Simulation summary

## silicon carbide in No. 186, recoil event initiated on the carbon sublattice, 4H polytype, on one of the polytype's inequivalent sites, bonded to 4 Si, 192-atom cell at 0 K, kicked about 3° off [11-20], 36° from pointing at a bonded neighbour, on a line that passes 0.2 Å from the C atom 3.1 Å ahead, one trajectory after a recoil of 20.6 eV
r2SCAN molecular dynamics results
number of C lattice sites left unoccupied: 1
number of Si lattice sites left unoccupied: 0.00
final count of defect atoms (interstitials + shifted atoms + antisites): 2
number of replacement atoms (excluding antisites): 0.00
final PKA distance d_final from its starting site: 2.5 Å